We ran DFT (r2SCAN) on the (010) In$_{3}$Al$_{2}$P$_{2}$As$_{3}$ surface (No. 8) (thickness t = 4.1 Å) and found that its ⟨d$_{NN}$⟩ is 2.399 Å, its z$_{max}$ − z$_{min}$ of the slab's atomic positions is 2.780 Å and its smallest interatomic separation is 2.321 Å.